We ran PBEsol+SOC on intermetallic Pu₄LaCo₃ (I4/mcm) and found that its total magnetic moment per atom is 2.19 μB per atom.

We ran PET-OMAD-S (machine-learned potential) on GaIn4AsSb4 (R3m) (+0.5% uniaxial strain along [0001]) and found that its average volume per atom is 32.3 Å³/atom.

We ran RPA@r2SCAN on Ag2CuIn3 (P3m1) and found that its formation energy is 0.10 eV atom⁻¹.

We ran SevenNet-0 (machine-learned potential) on Cu₂Cr₃SbS₈ (R3̄m) and found that its Hill shear modulus is 30.91 GPa, its aggregate Young's modulus Y (VRH) is 81.32 GPa, its elastic stiffness c11 is 112.7 GPa, its elastic stiffness c12 is 48.33 GPa, its elastic stiffness c13 is 52.06 GPa and its elastic stiffness c33 is 132.8 GPa.